Compound & Symmetry & Functional & Result \\
\hline
Ce₂Cs₂Se₃S & P3m1, no. 156 & r2SCAN+rVV10 & n-type DOS effective mass 3.1 m_e; effective DOS N_c (T = 300 K) 1.4e+20 per cm³; spacing of the two lowest conduction bands in the spin channel of the CBM 0.00 eV; hole DOS mass m_dh 23 m_e; effective density of states in the valence band at room temperature 2.7e+21 per cm³; splitting between the top valence band and the next same-spin band 0.01 eV \\
PtRb₂FrO₂ & Pnnm, no. 58 & r2SCAN+rVV10 & Pt-site μ_spin magnitude (incl. SOC) 0.29 Bohr magnetons; O-site μ_spin magnitude (incl. SOC) 0.16 Bohr magnetons \\
Ag₈Sc & I4/mmm, no. 139 & DFT (r2SCAN) & bare plasma frequency ω_pl 4.94 eV; root mean square (RMS) electron velocity on the Fermi surface 6.31 ×10⁵ m/s; ρ_0λ product 13.8 ×10⁻¹⁶ Ω m²; minimum unscreened plasma frequency 4.74 eV; plasma frequency along the direction where it is highest 5.32 eV; product of resistivity and electron mean free path along the most favourable axis 12.6 ×10⁻¹⁶ Ω m² \\
TiCr₂In₂S₆ & C2/m, no. 12 & DFT (r2SCAN) & mean Bader basin volume V_Bader of In 26.3 Å³; mean Bader basin volume V_Bader of Cr 9.7 Å³; mean Bader basin volume V_Bader of Ti 8.9 Å³; mean Bader basin volume V_Bader of S 24.9 Å³ \\